Simulation summary

When Al8BC5 (R-3m) (-1.6% uniaxial strain along [0001]) is calculated with PBEsol, the energy relative to the unstrained cell is 2.616 meV/atom and the uniaxial stress, positive in tension is -4.303 GPa. We ran vdW-DF-cx on AuAgHg2 (Pmm2) (-2.25% biaxial strain in the (001) plane, other dimensions held) (remark: doubtful: it includes the strain energy of another functional's geometry) and found that its energy relative to the unstrained cell is 24.88 meV/atom. When tetragonal CuIn$_4$ (#139) (-1.5% uniaxial strain along [100]) is calculated with PET-OMAD-S (machine-learned potential), the energy relative to the unstrained cell is 0.374 meV/atom and the uniaxial stress, positive in tension is -0.405 GPa. We ran PET-MAD-S 1.6 (machine-learned potential) on Hf5Nb3C8 (P4/mmm) (+0.75% biaxial strain in the (100) plane) and found that its energy relative to the unstrained cell is 2.186 meV/atom and its mean in-plane stress, positive in tension is 3.826 GPa. When monoclinic HfZrGe$_4$Si$_2$O$_{16}$ (#12) (-2.25% biaxial strain in the (001) plane, other dimensions held) is calculated with PBE (remark: doubtful: it includes the strain energy of another functional's geometry), the energy relative to the unstrained cell is 41.73 meV/atom. When monoclinic SnGe$_3$Si$_2$N$_8$ (#6) (+3.6% biaxial strain in the (001) plane, other dimensions held) is calculated with PBE, the energy relative to the unstrained cell is 31.38 meV/atom and the mean in-plane stress, positive in tension is 11.00 GPa. We ran GFN1-xTB (tight binding) on rhombohedral GeSi$_3$ (#160) (+3% biaxial strain in the (0001) plane) and found that its energy relative to the unstrained cell is 19.87 meV/atom and its mean in-plane stress, positive in tension is 4.396 GPa. We ran rev-vdW-DF2 on SnSiTe (P4/nmm) (+0.8% biaxial strain in the (001) plane) (remark: doubtful) and found that its energy relative to the unstrained cell is 1.051 meV/atom. We ran MACE-MPA-0 (machine-learned potential) on trigonal Co$_4$Cu$_3$Al$_7$ (#156) (-1.6% uniaxial strain along [11-20]) and found that its energy relative to the unstrained cell is 1.351 meV/atom and its uniaxial stress, positive in tension is -2.155 GPa. We ran rev-vdW-DF2 on GeSi4C4Sn (P3m1) (+1.5% biaxial strain in the (0001) plane, other dimensions held) and found that its energy relative to the unstrained cell is 7.577 meV/atom and its mean in-plane stress, positive in tension is 5.883 GPa. We ran PET-OMat-S (machine-learned potential) on monoclinic Ge$_2$STe (#6) (+1.6% biaxial strain in the (001) plane) and found that its energy relative to the unstrained cell is 2.992 meV/atom and its mean in-plane stress, positive in tension is 1.069 GPa. When HfSiO4 (Cmmm) (-1.5% uniaxial strain along [001]) is calculated with PBE, the energy relative to the unstrained cell is 2.715 meV/atom and the uniaxial stress, positive in tension is -5.603 GPa.